DFT results

compound, case, functional, remark, result
Mg3La on BP(001), -, r²SCAN with HSE06 band edges, this method failed its lab check, electron Schottky barrier 0.88 eV; hole Schottky barrier 1.07 eV
Nb5Te4(110) on top of tetragonal BaTiO3(210), -, r²SCAN+rVV10 with HSE06 band edges, this method failed a lab check: a barrier's change between two metals on one substrate, electron Schottky barrier 0.11 eV; hole Schottky barrier 3.18 eV
Fm-3m Al(110) on Pnma YScO3(001), -, r²SCAN+rVV10 with HSE06 band edges, this method failed a lab check: a barrier's change between two metals on one substrate, electron Schottky barrier 3.01 eV; hole Schottky barrier 3.30 eV
GaN/amorphous La0.8Ga0.2O1.5 interface, -, r²SCAN with hybrid band edges, a learned potential made the glass; this method failed a lab check: barrier for electrons, CBO (La0.8Ga0.2O1.5 relative to GaN) 1.585 eV
Cu3Au(111) on SrF2(111) (fluorite structure), -, r²SCAN+rVV10 with HSE06 band edges, -, electron Schottky barrier 3.68 eV
Nb(110) on top of HfSiO4(110), -, r²SCAN+rVV10 with HSE06 band edges, this method failed a lab check: a barrier's change between two metals on one substrate, electron Schottky barrier 1.95 eV; hole Schottky barrier 5.34 eV
LaMg3(111) on top of RuTe2(111), -, r²SCAN+rVV10 with HSE06 band edges, this method failed a lab check: a barrier's change between two metals on one substrate, electron Schottky barrier -0.31 eV; hole Schottky barrier 1.02 eV
SrMg(110) on top of SrSb2O6(10-11), -, r²SCAN+rVV10 with HSE06 band edges, this method failed a lab check: a barrier's change between two metals on one substrate, electron Schottky barrier 0.35 eV; hole Schottky barrier 4.50 eV
Zr3In on a Cd2SeTe(001) substrate, -, r²SCAN with HSE06 band edges, this method failed its lab check, electron Schottky barrier -0.34 eV; hole Schottky barrier 1.44 eV
N substituting for C at the TiC(111)/4H-SiC(000-1) interface, at a coverage of 3.05 × 10¹⁴ atoms cm⁻², HSE06, the cell has a built-in field; a lone dopant may differ; an idealized interface; the same calculation in r2SCAN failed its lab check on Si and Ge, "Schottky barrier height for electrons, φ_Bn 0.46 eV; hole barrier height 2.68 eV"
ErSb on InGaAs2(001), -, r²SCAN with HSE06 band edges, this method failed a lab check: a barrier's change between two contacts on one III–V crystal; this method failed a lab check: a barrier's change between two nitrides or other such compounds on Si or Ge; 4f levels left out, electron Schottky barrier -0.02 eV; hole Schottky barrier 0.54 eV
Fm-3m Al(100) on C2221 BaNb2O6(021), -, r²SCAN+rVV10 with HSE06 band edges, this method failed a lab check: a barrier's change between two metals on one substrate, electron Schottky barrier 0.27 eV; hole Schottky barrier 4.08 eV